{"compound": "CdZnSe2", "space_group": "P-4m2", "system": "biaxial ε∥ = +1%, (001) plane", "method": "AM05", "effective mass of electrons [m0]": 0.07}
{"compound": "hafnium zirconate (HfZrO4)", "space_group": "P-4m2", "system": "uniaxial ε_[001] = +3%, ε⊥ = 0", "method": "PBEsol", "effective mass of electrons [m0]": 0.91}
{"compound": "Ba2ScGaO4F2", "space_group": "I4/mmm", "system": "+1% (110) biaxial strain, out-of-plane dimension fixed", "method": "LDA", "effective mass of electrons [m0]": 0.48}
{"compound": "GeSnI4", "system": "2D slab, in-plane εxx = εyy = -0.75%", "method": "PBEsol+D3", "effective mass of electrons [m0]": 0.26}